First-principles data

We ran HSE06 (partly with r2SCAN force constants) + T-matrix and Boltzmann transport on a substitutional Mn impurity at the Si site in 3C-SiC (charge-neutral, N↑ − N↓ = 3) (remark: the same calculation in r2SCAN missed its lab check; leaves out scattering by the defect's spin or reorientation; rough, as its electronic state depends on the k-points; rough, as a distortion around the defect is nearly unstable) and found that its threshold defect concentration (10% decrease in lattice thermal conductivity κ_lat, 300 K) is 1.6e+17 cm⁻³ and its threshold defect concentration (50% decrease in lattice thermal conductivity κ_lat, 300 K) is 8.4e+18 cm⁻³.

When gaseous AlMe (name: methylaluminium) is calculated with G0W0@ωB97X-D3(BJ)//ωB97X-D3(BJ) (remark: not checked against measurements), the binding energy of occupied level 2, counted from the highest, with levels of like energy grouped is 12.3 eV, the binding energy of occupied level 3, counted from the highest, with levels of like energy grouped is 13.8 eV and the binding energy of occupied level 4, counted from the highest, with levels of like energy grouped is 21.8 eV.

When an unsupported orthorhombic TiO₂(001) film (α-PbO₂ type, Pbcn, 6 cation layers) (indexing cell 4.5 × 5.5 × 4.9 Å, surface cell 2×1, H₂O coverage per face: 3 per 50 Å²) is calculated with r2SCAN on r2SCAN+rVV10 geometries (remark: not checked against measurements; these methods wrongly put other TiO2 phases below rutile), the 0 K formation energy E_f relative to bulk rutile (P42/mnm) and H₂O(g) is -4.6 meV per cation and the bulk transformation energy from rutile (P42/mnm) to the polymorph from which the slab was cut is -19.5 meV per cation.

When the model's only O atom bonded to three Hf and three Ti in the amorphous HfO2 in a stack of TiN(111)/a-HfO₂/TiN(111) stack with 5.2 extra O atoms per nm² is calculated with PBEsol on r2SCAN geometries (remark: atoms' shifts narrowly missed their lab check; one small model of the interface; the stack has a lower, rebuilt form; the shift's zero is unsure by a few tenths of an eV), the initial-state O 1s binding-energy shift (relative to the mean line 3 to 5.5 Å from the metal in the amorphous HfO2) is 0.62 eV.

We ran rev-vdW-DF2 on TiF₄ adsorbed on an aluminum-terminated Al₃Ti(110) slab precovered with 17.1 hydrogen atoms per nm² (supercell area of 1.4 nm²) (remark: the search may have missed a lower arrangement of the layer) and found that its total net Bader charge summed over the adsorbate atoms is -0.39 e, its adsorption-induced work function change is 0.51 eV and its upper end of the adsorbate's harmonic vibrational spectrum is 756 1/cm.

We ran HSE06-D3(BJ)//r2SCAN+rVV10 on the etch reaction FeCl2(s) + en(g) → FeCl2(en)(g) (en = ethylenediamine) of bulk FeCl2 [C2/m] (remark: only r2SCAN+rVV10 has a lab check's verdict) and found that its ΔE_rxn per atom removed (overall reaction) is 0.19 eV.

We ran HSE on a substitutional Zn impurity at the Y site in cubic Y₂O₃ (charge 0, spin 1/2, on the Y site with 6 O at a mean 2.28 Å, about C1 symmetry, nucleus: O with 3 Y at 2.26 to 2.37 Å, with the most spin) (remark: a lower, rearranged state exists) and found that its p contribution to the site's PAW-sphere spin magnetisation is 0.664 electrons.

When F⁻-induced Si–Sn bond scission in the SiGeSn model cluster SiH₂(OH)-SnH₃ in water (associative pathway, 3 additional explicit waters, etchant concentration 1 mol/L) is calculated with PBE0-D3(BJ)/SMD//B3LYP-D4 (remark: this method missed its lab check; no saddle was found, so a constrained structure stands in for it), the Gibbs free energy of the first transition state (Si-F bond formation) relative to the separated reactants at 25 °C is 40.1 kJ mol⁻¹.

When a substitutional Sn impurity at the Hf site adjacent to a substitutional N impurity at the O site in monoclinic HfO₂ (charge 0, spin 1/2, on the O site with 3 Hf at a mean 2.08 Å, about C1 symmetry, nucleus: N with 1 Sn at 2.06 Å and 2 Hf at 2.16 to 2.19 Å, part of the defect and with the most spin) is calculated with HSE (remark: this charge is never the stable one), the p contribution to the site's PAW-sphere spin magnetisation is 0.543 electrons.

We ran r2SCAN on r2SCAN+rVV10 geometries on a Si atom (in C8H20N2Si; bonded to 2 N, and to O and 2 Ru of the surface) of reacted SiH2(NEt2)2 (split into C8H20N2Si (on O and Ru) and 2 × H (on Ru)) on Ru(0001), with a quarter layer of O in hcp hollows (2×2) (coverage 0.57 per nm²) (remark: other products may be lower) and found that its ground-state Bader charge of Si is 2.54 e, its net Bader charge of the core-ionized silicon atom, core-hole charge included is 2.12 e and its Bader electron gain ΔN of the adsorbate in response to core ionization (overestimates the transferred charge) is 1.12.

When the band of the bend of CH bonded to two C and Ru (mixed with the C-C stretch of CH bonded to two C and Ru; the 2nd highest in wavenumber of 6 such; one mode per cell) at the reacting site after the step Ru(EtCp)2 → C14H17Ru* + H* (Ru(EtCp)2 dissociates at a C-H bond of an ethyl's CH3) on Ir(111), with a quarter layer of O in fcc hollows (2×2) (1.0 nm² cell) is calculated with r2SCAN+rVV10 (remark: the product may have lower forms), the relative contribution of the named vibration to the band is 48 %.

When a substitutional C impurity at the La site in hexagonal La₂O₃ (total magnetization (μB): 1 for q = -4, 0 for q = -5) is calculated with DD-r2SCAN (remark: the same atoms are lower as another defect; an unsure charge correction; such values missed their lab check), the relaxation energy in charge state -4, from the equilibrium geometry of charge state -5 is 1.05 eV, the mean number of phonons emitted (Huang–Rhys factor) on relaxing in charge state -4 from the charge -5 geometry is 49, the effective phonon energy at charge -4, -4/-5 configuration coordinate is 17 meV, the relaxation energy in charge state -5, from the equilibrium geometry of charge state -4 is 1.01 eV, the mean number of phonons emitted (Huang–Rhys factor) on relaxing in charge state -5 from the charge -4 geometry is 36 and the effective phonon energy at charge -5, -4/-5 configuration coordinate is 22 meV.

We ran HSE06 ΔSCF on r2SCAN geometries on the O vacancy adjacent to a substitutional Na impurity at the Mg site in B1 MgO (charge -1, atom: Mg with 5 O at 2.12 Å, 2.1 Å from the defect) (remark: such values missed their lab check, which had only other elements; the frozen core may make Mg's shifts 10 to 20% too large) and found that its ΔEB(Mg 2p) relative to the perfect crystal is -0.81 eV.

When AlCl3 adsorbed on Al-terminated θ-CuAl2(001) precovered with 3.8 (Cp) per nm² (1.83 nm² cell) is calculated with rev-vdW-DF2 (remark: this method missed its lab check on clean surfaces; the surface itself rearranges; the search may have missed a lower arrangement of the layer; the clean surface's cell may differ in width; it binds differently on the clean surface), the weakening of adsorption relative to the clean surface (positive if weaker) is 0.56 eV.

We ran G0W0@ωB97X-D3(BJ)//ωB97X-D3(BJ) on gaseous MoCl(PMe3)2 (name: chlorobis(trimethylphosphine)molybdenum) (remark: not checked against measurements) and found that its binding energy of occupied level 7, counted from the highest, with levels of like energy grouped is 9.9 eV, its binding energy of occupied level 8, counted from the highest, with levels of like energy grouped is 10.1 eV, its binding energy of occupied level 9, counted from the highest, with levels of like energy grouped is 10.4 eV, its binding energy of occupied level 10, counted from the highest, with levels of like energy grouped is 11.1 eV, its binding energy of occupied level 11, counted from the highest, with levels of like energy grouped is 11.4 eV and its binding energy of occupied level 12, counted from the highest, with levels of like energy grouped is 11.8 eV.

We ran HSE06-D3(BJ)//r2SCAN+rVV10 with a CCSD(T) cluster correction on the etch step (*N)2(*NH)Si(CF3) + HCl(g) → (*N)2(*NH)SiCl + CHF3(g) (HCl replacing CF3) on β-Si3N4(0001) with 6.0 NH2 and 6.0 NH per nm² (1.50 nm² cell) (remark: r2SCAN+rVV10 missed its lab check on barriers; a higher saddle may lie on the way; a proton is already shared or passed in the adsorbed state) and found that its activation energy from the adsorbed state is 3.32 eV.

We ran transition-state theory with Eckart tunneling on PBE0-D3(BJ)//ωB97X-D3(BJ) on the gas-phase protolysis TaClI4 + HCl → TaCl2I3 + HI (remark: the same calculation in ωB97M-V missed its lab check on rates) and found that its common logarithm of the high-pressure limiting rate coefficient in cm³ molecule⁻¹ s⁻¹ at 100 °C is -14.5, its common logarithm of the high-pressure limiting rate coefficient in cm³ molecule⁻¹ s⁻¹ at 200 °C is -14.2, its common logarithm of the high-pressure limiting rate coefficient in cm³ molecule⁻¹ s⁻¹ at 300 °C is -14.0 and its common logarithm of the high-pressure limiting rate coefficient in cm³ molecule⁻¹ s⁻¹ at 400 °C is -13.8.

We ran r2SCAN-D4/SMD//B3LYP-D4 on the aqueous cleavage of the Si-O bond of Si-OH at a corner of the cage Si4O6, whose other corners bear H (a cluster model of SiO2) by acid hydrolysis with H3O⁺ (3 further explicit waters, etchant at 1 mol/L, associative path) (remark: this method missed its lab check; probably too high, as the hydronium must stay beside the bond) and found that its Gibbs free energy of association of the separated reactants into the reactant complex at 25 °C is 27.9 kJ mol⁻¹, its Gibbs free energy of the first transition state (Si-O bond formation) relative to the separated reactants at 25 °C is 66.2 kJ mol⁻¹, its Gibbs free energy at 25 °C of adduct intermediate Int1 referenced to the infinitely separated reactants is 56.0 kJ mol⁻¹, its free energy of the hydrogen-transfer transition state TS2 with respect to the isolated reactants at 25 °C is 60.0 kJ mol⁻¹, its Gibbs energy ΔG of the 2nd intermediate (addition complex) relative to the infinitely separated reactants at 25 °C is 59.6 kJ mol⁻¹ and its Gibbs free energy change at 25 °C from the isolated reactants to the third transition state (transfer of hydrogen) is 65.4 kJ mol⁻¹.

We ran rev-vdW-DF2 on the reaction Mo(cyclo[CCHCHCHCH])* → Mo* + cyclo[CCHCHCHCH]* on Mo/Si-terminated tetragonal MoSi2(110) (remark: DFT didn't follow the whole path) and found that its Mo-C bond length in the transition state (breaking bond) is 2.91 Å, its magnitude of the TS imaginary frequency with the slab atoms held fixed is 52 1/cm, its Q_ads^TS (Bader, net) is -1.02 e and its ZPE correction to Ea,fwd is -0.01 eV.

We ran r2SCAN+rVV10 on a substrate-free GeO₂ film (tetragonal rutile, P42/mnm) with (101) orientation and 6 layers of cations (2×1 surface cell of 46 Å², each face with 1 units of 3 O exchanged for 2 N) (remark: not checked against measurements) and found that its average N–cation bond length for N coordinated by 4 cations in the film interior is 1.96 Å and its average net Bader charge of nitrogen atoms bonded to 4 cations within the film is -1.53 e.

When the etch step *CoF + *F → CoF2(g) (the Co is an adatom, and takes F from the terrace) on Co(0001) with 1.2×10¹⁴ F/cm² on its terrace (0.84 nm² supercell) is calculated with r2SCAN+rVV10, the cobalt-fluorine distance in the transition-state geometry, for the bond that forms is 2.30 Å, the r‡(Co-F), shorter of two cleaved bonds is 2.10 Å, the Co-F distance at the transition state, a bond that the reaction breaks, longer of two is 3.29 Å and the lower bound on the barrier's imaginary frequency along the reaction coordinate at the transition state is 77 1/cm.

We ran PBEsol on HSE06 geometries on Ge on Al's site next to Hf on Al's site in alpha-Al2O3 [R-3c] (charge +1, spin 1/2, about C3 symmetry) (remark: this charge is never the stable one) and found that its combined contribution of all aluminum atoms to the net spin magnetisation is 0.03 electrons, its combined contribution of all germanium atoms to the net spin magnetisation is 0.36 electrons, its combined contribution of all hafnium atoms to the net spin magnetisation is 0.02 electrons and its combined contribution of all oxygen atoms to the net spin magnetisation is 0.58 electrons.

When a Cl atom (bonded to Mo; one of 2 alike) of intact adsorbed MoO2Cl2 on AlN(0001) with 0.75 F per top-layer Al atom (at a coverage of 1.00/nm²) is calculated with r2SCAN ΔSCF on r2SCAN+rVV10 geometries (remark: not checked against measurements; the slab has an unscreened polarization field; a bond of the surface opens; less sure, as electrons probably drifted into a level that the hole pulls down), the Cl 2p3/2 core-electron binding energy shift (ΔCEBE) relative to Cl bound to Mo in an isolated MoO₂Cl₂ molecule is -0.67 eV and the final-state relaxation contribution to the Cl 2p3/2 chemical shift from chlorine bonded to molybdenum in the free MoO₂Cl₂ molecule is -1.52 eV.

When an O atom (bonded to 2 In and 1 Ga; 2.82 Å from the defect) at an O vacancy (charge +2; the missing O was bonded to 3 In; nearest metals In at 2.2 Å, In at 2.3 Å, In at 2.4 Å, Ga at 3.6 Å and Ga at 3.8 Å) in amorphous oxide of In and Ga in the atomic ratio 3:1 is calculated with HSE06 on r2SCAN geometries (remark: such values missed their lab check; a learned potential made the glass; includes a lasting rearrangement of the glass), the ¹⁷O QCC (C_Q) is 6.65 MHz.

When a-Ti₇₂C₁₈N₁₀ (melt-quench model, fixed atomic positions) is calculated with LDA + Kubo-Greenwood on PBEsol geometries (remark: the same calculation in r2SCAN missed its lab check on glasses; a learned potential made the glass), the ρ0 is 189 uOhm cm.

We ran LC-ωPBE-D3(BJ)/SMD//B3LYP-D4 on aqueous-phase Si–O bond scission in the SiO₂ cluster model Si(OH)F₂-OSiH₃ by HF in the presence of H₃PO₄ (associative route in 1 M pre-associated etchant with 3 extra explicit solvent waters) (remark: this method missed its lab check; the change with temperature is unreliable) and found that its per-bond log10 TST rate (rate in s⁻¹) for 1 M preassociated etchant at T = 80 °C is 5.1 and its per-bond log10 TST rate (rate in s⁻¹) for 1 M preassociated etchant at T = 160 °C is 4.5.

When the Ta interstitial in rhombohedral Sb₂Te₃ is calculated with HSE (remark: an unsure finite-size correction; a lower state may be missing; spin-orbit coupling matters here, and is left out; less sure for a partly filled d or f shell; this method missed its lab check), the (-/3+) transition level above the valence band is 0.31 eV.

We ran optB88-vdW//rev-vdW-DF2 on the formation of Ni(CH₂CHCH)* and H* from Ni(CH₂CHCH₂)* on the Al/Ni-terminated NiAl(110) slab with Al(CH₃) preadsorbed at a surface density of 6.4 nm⁻² (supercell area of 0.94 nm²) (remark: the same calculation in rev-vdW-DF2 missed its lab check on clean surfaces' barriers; the layer rearranges into a higher form than its reference, and a lower one may exist; it binds differently on the clean surface) and found that its ΔETS relative to the clean surface (gas-phase reference for both) is 0.17 eV.

We ran r²SCAN on an O atom (bonded to 2 Ga and 1 Zn at 1.81 to 1.90 Å) in amorphous mixed oxide of indium, gallium and zinc in the atomic proportions 1:2:1 (sample 8, generated by quenching, no defect introduced) (remark: such values missed their lab check; a learned potential made the glass) and found that its ¹⁷O QCC (C_Q) is 5.64 MHz and its asymmetry parameter of the nuclear quadrupole interaction is 0.47.

When a neutral Mg atom on Al's site in clean AlN(11-20) (1.07 nm² cell) is calculated with HSE06-D3(BJ)//r2SCAN+rVV10 (remark: a state is metallic, and so sensitive to the k-mesh; its electronic state is in doubt; its k-points omit Γ, so the gap may be too wide), the theoretical gap of the thin slab with its surface states (with Mg in the third atomic layer) is 0.39 eV, the highest occupied level of the slab (with Mg in the third atomic layer, relative to vacuum) is -6.49 eV and the lowest unoccupied level of the slab (with Mg in the third atomic layer, relative to vacuum) is -6.09 eV.

We ran HSE06 band edges on the r2SCAN+rVV10 line-up on a ferroelectric Pca2_1 Hf₀.₅Zr₀.₅O₂(001) film sandwiched between Ta-terminated TaN(111) electrodes under short-circuit conditions (film: 8 cation layers of ordered alloy, electrodes: rock-salt TaN strained to film, model: abrupt and single-domain, P reference: cubic fluorite, top interface: 1/2 H added per outermost cation, P direction: away from top) (remark: this method missed its lab check) and found that its n-type SBH (polarization away from the interface) is 1.33 eV, its Φn (P pointing toward the interface) is 2.26 eV, its EF − EV at the interface that the polarisation points away from is 4.46 eV and its hole Schottky barrier height with polarization pointing toward the interface is 3.53 eV.

We ran r2SCAN-D4/SMD//B3LYP-D4 on the aqueous oxidation of the Si-Si bond of Si(OH)3-SiH2F (a cluster model of silicon) by HO2⁻ (3 further explicit waters, etchant at 1 mol/L, multistep oxidation) (remark: this method missed its lab check) and found that its Gibbs free energy of association of the separated reactants into the reactant complex at 25 °C is -22.3 kJ mol⁻¹, its Gibbs free energy of the first transition state (Si-O bond formation and H transfer) relative to the separated reactants at 25 °C is -18.2 kJ mol⁻¹, its ΔG(INT) vs. separated reactants (bond intact, 25 °C) is -45.3 kJ mol⁻¹, its ΔG(TS2) vs. separated reactants (Si–O forming, Si–Si and O–O breaking, 3 H transfers, 25 °C) is -39.1 kJ mol⁻¹ and its ΔGPC relative to isolated reactants (T = 25 °C) is -605.5 kJ mol⁻¹.